We ran optPBE-vdW on rhombohedral ordered Hg<sub>0.6</sub>Mg<sub>0.4</sub>Se (No. 160) and found that its min. optical phonon freq. at Γ (imag. as negative) is 16.02 cm^-1.
When orthorhombic ordered Ga<sub>0.75</sub>Al<sub>0.25</sub>As<sub>0.5</sub>Sb<sub>0.5</sub> (No. 25) (+0.8% (100) biaxial strain) is calculated with HSE06, the min. optical phonon freq. at Γ (imag. as negative) is 55.60 cm^-1.
When orthorhombic MgHf<sub>2</sub>O<sub>5</sub> (No. 63) is calculated with PET-OMat-S+D3(BJ) (machine-learned potential), the min. optical phonon freq. at Γ (imag. as negative) is 65.06 cm^-1, the average κ<sub>L</sub> at room temperature is 9.626 W/(m·K) and the mean κ<sub>lat</sub> of the monoisotopic crystal at room temperature is 9.660 W/(m·K).
We ran PET-OMAD-S+D3(BJ) (machine-learned potential) on monoclinic InGa<sub>5</sub>Te<sub>3</sub>Se<sub>3</sub> (No. 8) (ε_[010] = -1%, uniaxial) and found that its min. optical phonon freq. at Γ (imag. as negative) is 34.38 cm^-1.
We ran PBEsol on SrZnB2O5 (C2) and found that its min. optical phonon freq. at Γ (imag. as negative) is 103.4 cm^-1, its mean electronic dielectric constant ε<sub>∞</sub> is 3.087 and its directionally averaged long-wavelength refractive index is 1.757.
We ran rev-vdW-DF2 on tetragonal CaCuO<sub>2</sub> (No. 123) (ε_[100] = -1%, uniaxial) and found that its min. optical phonon freq. at Γ (imag. as negative) is 106.3 cm^-1.
When trigonal ordered BeCd<sub>2</sub>Se<sub>0.5</sub>Te<sub>2.5</sub> (No. 156) is calculated with r2SCAN, the min. optical phonon freq. at Γ (imag. as negative) is 20.42 cm^-1, the average κ<sub>L</sub> at room temperature is 3.329 W/(m·K) and the mean κ<sub>lat</sub> of the monoisotopic crystal at room temperature is 3.385 W/(m·K).
We ran PBEsol on rhombohedral MgBe<sub>2</sub>Zn<sub>2</sub>Te<sub>5</sub> (No. 160) and found that its min. optical phonon freq. at Γ (imag. as negative) is 26.44 cm^-1, its mean electronic dielectric constant ε<sub>∞</sub> is 7.680, its average κ<sub>L</sub> at room temperature is 9.874 W/(m·K), its lattice thermal conductivity perpendicular to the c axis at room temperature is 12.05 W/(m·K), its mean κ<sub>lat</sub> of the monoisotopic crystal at room temperature is 10.50 W/(m·K) and its directionally averaged long-wavelength refractive index is 2.771.
When tetragonal Sr<sub>4</sub>ZnIn (No. 123) (+2.4% strain along the [001] axis, no transverse cell relaxation) is calculated with HSE06, the min. optical phonon freq. at Γ (imag. as negative) is 32.03 cm^-1.
When tetragonal PbGeTe<sub>4</sub> (No. 97) (+0.5% (001) biaxial strain) is calculated with r2SCAN, the min. optical phonon freq. at Γ (imag. as negative) is -114.5 cm^-1.
When cubic Mn<sub>2</sub>CoGe (No. 216) is calculated with PET-OMat-S (machine-learned potential), the min. optical phonon freq. at Γ (imag. as negative) is 215.7 cm^-1.
When tetragonal YCuOSe (No. 129) (10 GPa) is calculated with PBEsol, the min. optical phonon freq. at Γ (imag. as negative) is 90.20 cm^-1, the mean electronic dielectric constant ε<sub>∞</sub> is 8.290, the directionally averaged long-wavelength refractive index is 2.879 and the birefringence (n<sub>e</sub> − n<sub>o</sub>) is -0.207.
We ran MACE-MPA-0 (machine-learned potential) on trigonal NaSrTlCl<sub>6</sub> (No. 149) and found that its min. optical phonon freq. at Γ (imag. as negative) is 30.72 cm^-1.
When Nb2Ti2CN2 (Imm2) is calculated with PET-MAD-S 1.6 (machine-learned potential), the min. optical phonon freq. at Γ (imag. as negative) is 167.7 cm^-1.
When rhombohedral Na<sub>2</sub>TaBiO<sub>6</sub> (No. 146) (8 GPa) is calculated with r2SCAN, the min. optical phonon freq. at Γ (imag. as negative) is 75.27 cm^-1, the mean electronic dielectric constant ε<sub>∞</sub> is 4.828, the directionally averaged long-wavelength refractive index is 2.197 and the birefringence (n<sub>e</sub> − n<sub>o</sub>) is 0.013.
When tetragonal SrZrAu<sub>2</sub> (No. 123) is calculated with HSE06, the min. optical phonon freq. at Γ (imag. as negative) is 64.31 cm^-1.